DFT results

LAK gives NiP (nickel monophosphide) in Pbca (r2SCAN structure, axes a < c < b) a ⟨vF⟩ of 3.48 ×10⁵ m/s.

r2SCAN predicts that Nb5Ba2O9 in P4/mmm (r2SCAN structure) has a ⟨vF⟩ of 5.86 ×10⁵ m/s.

PBEsol predicts that AgSbTe2 in P4/mmm (r2SCAN structure) (remark: without dispersion, so weakly bound layers or chains may lie too far apart; the lattice has imaginary phonons at 295 K in one or more functionals) has a ⟨vF⟩ of 8.69 ×10⁵ m/s.

r2SCAN gives ZrB12 (zirconium dodecaboride) in Fm-3m (r2SCAN structure) a ⟨vF⟩ of 11.8 ×10⁵ m/s.

HSE06 predicts that Ca5Si3 in I4/mcm (r2SCAN structure) (remark: the structure isn't fully relaxed; its Fermi surface is small, so slight doping could change this greatly) has a ⟨vF⟩ of 2.58 ×10⁵ m/s.

LAK gives molybdenum borosilicide (T2) (r2SCAN structure) a ⟨vF⟩ of 4.77 ×10⁵ m/s.

r2SCAN predicts that Mo6SnS8 Chevrel phase (r2SCAN structure) has a ⟨vF⟩ of 1.79 ×10⁵ m/s.

HSE06 predicts that NiSi2P3 in Imm2 (r2SCAN structure, axes a < c < b) has a ⟨vF⟩ of 6.28 ×10⁵ m/s.

HSE06 gives NiScSi3 in Cmmm (r2SCAN structure, axes c < a < b) a ⟨vF⟩ of 8.27 ×10⁵ m/s.

r2SCAN + SOC predicts that PbTaSe2 in P-6m2 (r2SCAN structure) (remark: the lattice has imaginary phonons at 295 K in one or more functionals) has a ⟨vF⟩ of 6.88 ×10⁵ m/s.

r2SCAN predicts that AgHf2 in I4/mmm (r2SCAN structure) has a ⟨vF⟩ of 5.71 ×10⁵ m/s.

LAK predicts that ZnPt5P in P4/mmm (r2SCAN structure) has a ⟨vF⟩ of 5.95 ×10⁵ m/s.

PBEsol gives anti-post-perovskite V3PN (r2SCAN structure, axes a < c < b) a ⟨vF⟩ of 2.88 ×10⁵ m/s.

r2SCAN + SOC predicts that cubic NbBaO3 (r2SCAN structure) has a ⟨vF⟩ of 6.76 ×10⁵ m/s.

r2SCAN gives S-phase MgCuAl2 (r2SCAN structure, axes a < c < b) a ⟨vF⟩ of 10.6 ×10⁵ m/s.

PBEsol gives In2Sr in P6_3/mmc (r2SCAN structure) a ⟨vF⟩ of 5.70 ×10⁵ m/s.